Crystal; Space group; Case; Theory; Result
Hf5Mg; P4/mmm; -; HSE06; density of states within about 0.2 eV of the Fermi energy 0.800 states/eV per atom
V2CuS4; Imm2; at 5 gigapascals; HSE06; density of states within about 0.2 eV of the Fermi energy 0.429 states/eV per atom
MnZnSi; I4/mmm; -; optB86b-vdW; "density of states within about 0.2 eV of the Fermi energy 0.654 states/eV per atom; spin polarization around the Fermi energy -29.70 %; maximum spin magnetic moment on a single atom 0.402 μ_B"
YAlSn; P-6m2; -; PBEsol; "density of states within about 0.2 eV of the Fermi energy 0.195 states/eV per atom; average Fermi velocity 4.511 10⁵ m/s; Hill-averaged shear modulus GH 38.16 GPa; E_Hill 97.03 GPa; second-order elastic constant C11 130.5 GPa; second-order elastic constant C12 72.96 GPa"
Zr3SnH; Pm-3m; with the lattice vectors of Ti3SnH; r²SCAN; "density of states within about 0.2 eV of the Fermi energy 0.894 states/eV per atom; direction-averaged Drude plasma frequency 5.415 eV; direction-averaged ρλ 7.199 10⁻¹⁶ Ω m²"
MoAg2; R-3m; -; LDA; "density of states within about 0.2 eV of the Fermi energy 0.698 states/eV per atom; average Fermi velocity 6.015 10⁵ m/s"
ordered Ge0.5Si0.5HfSb; P-4m2; -; r²SCAN; "density of states within about 0.2 eV of the Fermi energy 0.313 states/eV per atom; direction-averaged Drude plasma frequency 4.526 eV; ħω_p,ab 5.215 eV; Drude plasma frequency for light polarized along c 2.660 eV; direction-averaged ρλ 18.00 10⁻¹⁶ Ω m²; ρλ figure of merit for basal-plane transport 13.69 10⁻¹⁶ Ω m²"
ordered CuS0.25Se0.25Te0.5; P3m1; biaxially strained by +3% in the (10-10) plane; optB88-vdW; density of states within about 0.2 eV of the Fermi energy 0.750 states/eV per atom
HfPtNiZn; F-43m; -; LDA; "density of states within about 0.2 eV of the Fermi energy 0.558 states/eV per atom; average Fermi velocity 5.083 10⁵ m/s"
CaPd2Sb; R-3m; -; BEEF-vdW; "density of states within about 0.2 eV of the Fermi energy 0.480 states/eV per atom; average Fermi velocity 5.679 10⁵ m/s"
ordered Hf0.5Zr0.5Si; Amm2; with the lattice vectors of HfZrGa2; r²SCAN; "density of states within about 0.2 eV of the Fermi energy 0.266 states/eV per atom; average Fermi velocity 4.513 10⁵ m/s; direction-averaged Drude plasma frequency 3.267 eV; direction-averaged ρλ 27.33 10⁻¹⁶ Ω m²"
NaRuO3; P21/m; -; PBEsol; "density of states within about 0.2 eV of the Fermi energy 0.586 states/eV per atom; spin polarization around the Fermi energy 46.20 %; Hill-averaged shear modulus GH 32.19 GPa; E_Hill 84.09 GPa; maximum spin magnetic moment on a single atom 0.435 μ_B; Poisson's ratio from the Hill-averaged bulk and shear moduli 0.306"